First-principles data

According to r2SCAN, an H atom (of a hydroxyl; nearest O at 0.966 and 2.74 Å; its O has Ga at 1.88 Å (which has 4 O), Zn at 2.00 Å (5 O)) at interstitial H (charge +1; as a hydroxyl; nearest metals Ga at 2.4 Å, Zn at 2.4 Å, Ga at 3.0 Å, Zn at 3.1 Å and Zn at 3.5 Å) in amorphous ternary oxide containing gallium and zinc in a mole ratio of 1 to 1 (remark: such values missed their lab check, which had only other elements; a learned potential made the glass) has a ²H quadrupole coupling constant C_Q of 0.305 MHz and an electric field gradient asymmetry parameter of 0.06.